DFT results

formula  symmetry  system  theory  remark  result
ordered ZnS$_{0.125}$Se$_{0.875}$  P3m1, no. 156  -  hybrid DFT (HSE06)  -  calculated largest gap near E$_F$ 2.500 eV; calculated electronic gap between occupied and empty levels 2.500 eV
Ba2AlTe4  P21/m  neutral Ba vacancy (9-fold site), 28-atom cell  optB88-vdW  doubtful  electronic density of states near the Fermi level (within about 0.4 eV) 0.064 states/eV per atom
MgRh$_2$Si  Cmcm, no. 63  neutral vacant Si site (VSi), 24-atom simulation cell, with respect to the elemental phases  rev-vdW-DF2  doubtful: it includes the strain energy of another functional's geometry  E$_{form}$ 3.27 eV
SrPd2GaSn  P4/nmm  (100) surface, 4.6 Å film  PET-MAD-S 1.6 (machine-learned potential)  -  surface energy per unit area 0.84 J m-2